Simulation summary

When GdY3Ga4O12 (Pm) is calculated with SevenNet-0 (machine-learned potential), the isotropic shear modulus μ (Hill approximation) is 71.15 GPa, the Young's modulus (Voigt–Reuss–Hill average) is 187.4 GPa, the VRH Poisson's ratio is 0.317, the vL (polycrystal) is 6.397 km s⁻¹, the transverse wave speed cT in a polycrystalline solid is 3.314 km s⁻¹ and the Debye temperature from elastic constants is 489.7 K.